{"compound": "CdMn3Se4", "space_group": "P3m1", "system": "+0.8% biaxial strain in the (0001) plane", "method": "PBE0", "largest on-site spin moment [μB]": 4.545}